DFT results

According to HSE06, the (100) surface plane of ReCs$_{3}$O$_{4}$ [I$\bar{4}$2m, No. 121] (13.4 Å thin film) has a calculated smallest direct gap of 2.209 eV.
According to HSE12+SOC, the (11$\bar{2}$0) surface plane of Bi$_{2}$SrLi$_{4}$ [R$\bar{3}$m, No. 166] (7.2 Å thin film) has a calculated smallest direct gap of 0.666 eV.